Compound; System; Theory; Remark; Highest normal-mode frequency (harmonic) [cm^-1]
aqueous [Ru(C5H8NO4)(OH)(H2O)3]⁺; "octahedral, doublet, ligand bound by 1 amine N and 1 carboxyl O, protonated at carboxyl O; ligand, in any protonation state: L-glutamate"; B3LYP-D4/C-PCM with no outer waters; -; 3803
aqueous [Ru(C2H4N4)(H2O)5]³⁺; "octahedral, doublet, ligand bound by 1 ring N, protonated at ring N; ligand, in any protonation state: 3-amino-1,2,4-triazole"; B3LYP-D4/C-PCM with no outer waters; -; 3788
aqueous [CuF2(H2O)4] complex; octahedral, doublet; B3LYP-D4/C-PCM with no outer waters; -; 3838
aqueous [CeF5(OH)]³⁻ ion; octahedral, doublet; B3LYP-D4/C-PCM with no outer waters; -; 3822
C2H2O4(aq); "singlet, protonated at carboxyl O ×2; ligand, in any protonation state: oxalate"; B3LYP-D4/C-PCM with no outer waters; -; 3676
[Zn(NO2)(H2O)4]⁺(aq); "distorted octahedral, singlet, ligand bound by 2 O; ligand, in any protonation state: nitrite"; B3LYP-D4/C-PCM with no outer waters; -; 3820
aqueous [NbO(C2H3O2)(OH)2(H2O)]; "distorted octahedral, singlet, ligand bound by 2 carboxyl O; ligand, in any protonation state: acetate"; B3LYP-D4/C-PCM with no outer waters; -; 3833
aqueous [Ru(C6H6NO6)(H2O)2] complex; "octahedral, doublet, ligand bound by 1 amine N and 3 carboxyl O; ligand, in any protonation state: nitrilotriacetate"; B3LYP-D4/C-PCM with no outer waters; -; 3806
MoOF6²⁻ ion in water solution; pentagonal bipyramidal, singlet; B3LYP-D4/C-PCM with no outer waters; -; 970
[WO(OH)2(H2O)3]2+ (solvent: water); distorted octahedral, singlet; B3LYP-D4/C-PCM with no outer waters; -; 3793
aqueous [WO2(H3SiO4)(OH)(H2O)2] complex; "distorted octahedral, singlet, ligand bound by 1 O, protonated at O ×3; ligand, in any protonation state: silicate"; B3LYP-D4/C-PCM with no outer waters; -; 3818
[CuO(H2O)4]⁺(aq); square pyramidal, triplet; B3LYP-D4/C-PCM with no outer waters; -; 3837
[Fe(CN)4(H2O)2]⁻ dissolved in water; "octahedral, doublet, ligand bound by 4 C; ligand, in any protonation state: cyanide"; B3LYP-D4/C-PCM with no outer waters; -; 3811
H2S(aq); "singlet; ligand, in any protonation state: sulfide"; B3LYP-D4/C-PCM with no outer waters; -; 2672
aqueous H3NSO3; "singlet, protonated at amide N; ligand, in any protonation state: sulfamate"; B3LYP-D4/C-PCM with no outer waters; -; 3493
[Cu(C7H6N2)(OH)(H2O)4]⁺(aq); "octahedral, doublet, ligand bound by 1 ring N, protonated at ring N; ligand, in any protonation state: benzimidazole"; B3LYP-D4/C-PCM with no outer waters; -; 3842
aqueous [Zr(HPO4)(OH)2(H2O)3] complex; "pentagonal bipyramidal, singlet, ligand bound by 2 phosphoryl O, protonated at phosphoryl O; ligand, in any protonation state: phosphate"; B3LYP-D4/C-PCM with no outer waters; -; 3826
aqueous [Ti(C3H6NO2)(OH)3(H2O)] complex; "distorted octahedral, singlet, ligand bound by 1 amine N and 1 carboxyl O; ligand, in any protonation state: β-alaninate"; B3LYP-D4/C-PCM with no outer waters; -; 3832
[Al(C6H6O7)(H2O)3]⁺(aq); "octahedral, singlet, ligand bound by 1 alcohol OH and 2 carboxyl O, protonated at carboxyl O and coordinated alcohol O; ligand, in any protonation state: citrate"; B3LYP-D4/C-PCM with no outer waters; -; 3806
[Fe(NH3)4(H2O)2]³⁺ dissolved in water; octahedral, sextet; B3LYP-D4/C-PCM with no outer waters; -; 3794
aqueous [FeF6]³⁻ ion; octahedral, sextet; B3LYP-D4/C-PCM with no outer waters; -; 451
[Al(HO2)(OH)(H2O)4]⁺(aq); "octahedral, singlet, ligand bound by 1 O, protonated at O; ligand, in any protonation state: peroxide"; B3LYP-D4/C-PCM with no outer waters; -; 3851
[La(NH2OH)(H2O)7]³⁺ dissolved in water; "dodecahedral, singlet, ligand bound by 1 O on N, protonated at amine N; ligand, in any protonation state: hydroxylamine"; B3LYP-D4/C-PCM with no outer waters; -; 3842
[Pb(NH3)2(OH)(H2O)]⁺(aq); distorted seesaw, singlet; B3LYP-D4/C-PCM with no outer waters; -; 3840
WO2(C2O4)(OH)2²⁻ ion in water solution; "distorted octahedral, singlet, ligand bound by 2 carboxyl O; ligand, in any protonation state: oxalate"; B3LYP-D4/C-PCM with no outer waters; -; 3801
aqueous [WO2(C2H4O2)2(OH)2]; "distorted octahedral, singlet, ligand bound by 2 carboxyl O, protonated at carboxyl O ×2; ligand, in any protonation state: acetate"; B3LYP-D4/C-PCM with no outer waters; -; 3768
[Fe(SO3)(H2O)5]⁺(aq); "octahedral, sextet, ligand bound by 1 O; ligand, in any protonation state: sulfite"; B3LYP-D4/C-PCM with no outer waters; -; 3816
SnCl4(OH)2²⁻ ion in water solution; octahedral, singlet; B3LYP-D4/C-PCM with no outer waters; -; 3766
aqueous [Ta(C3H6NO3)(OH)4] complex; "octahedral, singlet, ligand bound by 1 alcohol O and 1 carboxyl O, protonated at amine N; ligand, in any protonation state: L-serinate"; B3LYP-D4/C-PCM with no outer waters; -; 3827
aqueous [Au(C2H3N3)(OH)] complex; "linear, singlet, ligand bound by 1 ring N, protonated at ring N; ligand, in any protonation state: 1,2,4-triazole"; B3LYP-D4/C-PCM with no outer waters; -; 3787
aqueous [CoF6]³⁻ ion; octahedral, singlet; B3LYP-D4/C-PCM with no outer waters; a species may have a lower form; 486
[Ni(NO2)(H2O)4]⁺(aq); "distorted octahedral, triplet, ligand bound by 2 O; ligand, in any protonation state: nitrite"; B3LYP-D4/C-PCM with no outer waters; -; 3822